Simulation summary

At the r²SCAN+SOC level, ordered ZrAgAl0.75Ga0.25 (space group Imm2) (remark: doubtful: it includes the strain energy of another functional's geometry) shows an E_mix (ref. ZrAgAl and ZrAgGa, both P-6m2) of -0.242 meV/atom.
At the SevenNet-l3i5 (machine-learned potential) level, ordered ZrAgAl0.5Ga0.5 (space group P-6m2) (remark: doubtful: the cell and its end members may not have kept one structure) shows an E_mix (ref. ZrAgAl and ZrAgGa, both P-6m2) of -5.654 meV/atom.